DFT results

formula & space group & system & functional & result \\
\hline
tetragonal Fe₇Co₄Ni₃ & P4mm & +0.75% [110]/[001] shear strain & MACE-MPA-0 (machine-learned potential) & strain-induced change in total energy 0.268 meV/atom; shear stress 0.976 GPa \\
trigonal MoSi₂C₃ & P3m1 & under biaxial strain of +1.5% in the (0001) plane & PET-OMat-S (machine-learned potential) & strain-induced change in total energy 6.439 meV/atom; mean in-plane stress σ∥ (positive = tensile) 5.543 GPa \\
orthorhombic B₃N₂P & Imm2 & +4.5% [001]/[100] shear strain & PBE+D3 & strain-induced change in total energy 13.39 meV/atom; shear stress 12.31 GPa \\
Ruddlesden–Popper Sr₄V₃O₁₀ & - & +1% biaxial strain in (001), no Poisson relaxation & SevenNet-l3i5 (machine-learned potential) & strain-induced change in total energy 1.800 meV/atom; mean in-plane stress σ∥ (positive = tensile) 2.218 GPa \\
orthorhombic molybdenum trioxide & Pna2₁ & +1.5% [001]/[010] shear strain & LDA & strain-induced change in total energy 0.599 meV/atom; shear stress 0.897 GPa \\
double perovskite Ca₂TiSiO₆ & - & under biaxial strain of +3% in the (001) plane & r²SCAN & strain-induced change in total energy 21.98 meV/atom; mean in-plane stress σ∥ (positive = tensile) 10.92 GPa \\
monoclinic YSc₂In₃N₆ & C2/m & +1.6% [010] uniaxial strain & PET-OMAD-S (machine-learned potential) & strain-induced change in total energy 2.534 meV/atom; applied uniaxial stress (σ > 0 for tension) 3.869 GPa \\
CuZr & Pm-3m & -0.5% uniaxial strain along [110] & EAM (force field) & strain-induced change in total energy 0.220 meV/atom; applied uniaxial stress (σ > 0 for tension) -0.846 GPa \\
orthorhombic Al₄PAs₂Sb & Pmm2 & under biaxial strain of +2% in the (001) plane & r²SCAN & strain-induced change in total energy 6.470 meV/atom; mean in-plane stress σ∥ (positive = tensile) 2.155 GPa \\
tetragonal InNaO & P4/mmm & under biaxial strain of +1.2% in the (001) plane & PET-OMAD-S (machine-learned potential) & strain-induced change in total energy 1.385 meV/atom; mean in-plane stress σ∥ (positive = tensile) 1.082 GPa \\
WSSe & - & sheet, +2.4% biaxial strain in its plane & GGA-PBE & strain-induced change in total energy 17.09 meV/atom; average in-plane stress (tensile positive) 3.566 N/m \\
h-boron nitride & - & under biaxial strain of +1.5% in the (0001) plane & LDA & strain-induced change in total energy 12.44 meV/atom; mean in-plane stress σ∥ (positive = tensile) 16.21 GPa \\